{"compound": "YMn6Ge6", "space_group": "P6/mmm", "system": "As substituting for Ge (site 2 of 3), 5.56% As", "method": "PBEsol", "density of states within about 0.4 eV of the Fermi energy [states/eV per atom]": 0.559, "spin polarization P close to the Fermi level [%]": 6.75, "cell spin magnetic moment [μ_B]": 34.03, "largest local magnetic moment (spin contribution) [μ_B]": 2.035}
{"compound": "Y3RhPd2In2Sn", "space_group": "Amm2", "system": "(010) surface, 6.6 Å film", "method": "r2SCAN", "E_vac − E_F [eV]": 3.3}
{"compound": "Sr3CaF8", "space_group": "I4/mmm", "system": "Na substituting for Ca, 1 in 4", "method": "SevenNet-0 (machine-learned potential)", "energy of substitution [eV]": 5.2}
{"compound": "AgCuAl4", "space_group": "P3m1", "method": "EAM (force field)", "lowest zone-center optical phonon frequency (negative if imaginary) [1/cm]": 55.97}